First-principles data

r²SCAN predicts that VMo4Al (C2/m, No. 12) has an unscreened plasma frequency of 3.57 eV, a root-mean-square Fermi velocity of 3.28 ×10⁵ m/s, a resistivity–mean free path product (ρλ) of 13.9 ×10⁻¹⁶ Ω m², a lowest Drude plasma frequency of 3.24 eV, a maximum plasma energy ħω_p of 3.80 eV and a ρλ product along the best axis of 12.1 ×10⁻¹⁶ Ω m².
r²SCAN predicts that BaLaAl4 (F-43m, No. 216) has a partial DOS of Ba 5d states at EF per eV and Ba atom of 0.47, a partial DOS of La 5d states at EF per eV and La atom of 0.63, a partial DOS of La 4f states at EF per eV and La atom of 0.11 and a partial DOS of Al 3p states at EF per eV and Al atom of 0.30.
r2SCAN+rVV10 gives CsCaErBr6 (P312) a ⟨q_Bader⟩(Cs) of 0.88 e, a ⟨q_Bader⟩(Ca) of 1.56 e, a ⟨q_Bader⟩(Er) of 2.04 e and a ⟨q_Bader⟩(Br) of -0.75 e.
r²SCAN gives ZrRh (Cmcm, No. 63) a density of states at the Fermi level of 0.39 per eV per atom.
r²SCAN gives KHgInF6 (P-31c, No. 163) a nearest-neighbour bond length d(In–F) of 2.09 Å, a nearest-neighbour bond length d(Hg–F) of 2.32 Å and a nearest-neighbour bond length d(K–F) of 2.67 Å.
r²SCAN gives UCo2Si2 (I4/mmm) a shear elastic modulus of 96.3 GPa, an elastic modulus of 239 GPa, a transverse contraction ratio of 0.24, a density of 9.26 g/cm3, a bulk modulus of 154 GPa and a Ranganathan–Ostoja-Starzewski anisotropy index of 0.04.
r2SCAN+rVV10 gives CH6Cl3HgN (P32, No. 145) a formation energy of -0.58 eV per atom.
r²SCAN gives C9H21Cl2N3OPt (P-1, No. 2) a r2SCAN gap without SOC of 3.09 eV.
Measurements on Fe2SiO4 (spinel, Fd-3m) find a bulk modulus of 197 GPa (pressure derivative assumed 4, static compression XRD). r2SCAN+U gives Fe2SiO4 (R-3, No. 148) a hydrostatic pressure coefficient of the energy gap of -6.4 meV/GPa, a calculated V(dE_g/dV) of 1.29 eV, a calculated dE_g^dir/d ln V of 0.84 eV, a d ln μ/d ln V of the magnetic moment μ of 0.05 and a bulk modulus of 200 GPa.
r²SCAN gives DyBi2O4I (P4/mmm) an absolute value of eQV_zz/h at the oxygen nucleus of 4.08 MHz, a highest O NQR frequency of 1.11 MHz, an electric field gradient Vzz at I of 14.1 ×10²¹ V/m², an iodine electric field gradient (EFG) asymmetry parameter of 0.00, an absolute value of eQV_zz/h at the iodine nucleus of 234 MHz and a highest I NQR frequency of 70.2 MHz.
r2SCAN+U+rVV10 predicts that dittmarite-type NH4NiPO4·H2O has a number of 3p electrons per phosphorus atom in filled states of 1.1, a centroid of the occupied P 3p PDOS (E_VBM = 0) of -5.13 eV, a number of 2p electrons per oxygen atom in filled states of 5.1 and a centroid of the occupied O 2p PDOS (E_VBM = 0) of -3.29 eV.
r²SCAN gives CaNiGe (P21/c) a real part ε1 of the complex permittivity for 633 nm light of -2.5 and an Im(ε) at 633 nm of 17.
r2SCAN+rVV10 gives the 119Sn Mössbauer parameters of Cs3Sn2Br7 (I4/mmm, No. 139) a Sn isomer shift δ (vs. CaSnO3 or SnO2) of 4.05 mm/s, a Sn quadrupole splitting of 0.03 mm/s, an electric field gradient Vzz at Sn of -0.40 ×10²¹ V/m² and a tin electric field gradient (EFG) asymmetry parameter of 0.00.
r2SCAN+U gives Ni3Mn2Sb(PO4)6 (P1) a D(EF) with spin-orbit interaction of 0.05 per eV per atom.
HSE06 gives NaY2AgS4 (Imma, No. 74) a calculated min. direct gap of 3.22 eV and a calculated band gap including spin-orbit coupling of 2.73 eV.
r²SCAN predicts that La2CrIr3P4 (P-4m2) has a formation energy of -1.11 eV per atom.